Simulation summary

RbVS2 (C2/c, #15); r2SCAN+rVV10; electron density-of-states effective mass: 7.1 m₀; NC (300 K): 4.7e+20 cm⁻³; energy of the next same-spin conduction band above the lowest conduction band: 0.00 eV; valence-band hole effective mass: 3.4 m₀; mh* (DOS): 6.4 m₀; effective density of states in the valence band at 300 K: 4.1e+20 cm⁻³
cubic K2Mn2(SO4)3; r2SCAN+U; electron density-of-states effective mass: 0.54 m₀; NC (300 K): 1e+19 cm⁻³; energy of the next same-spin conduction band above the lowest conduction band: 0.29 eV; valence-band hole effective mass: 39 m₀; mh* (DOS): 15 m₀; effective density of states in the valence band at 300 K: 1.5e+21 cm⁻³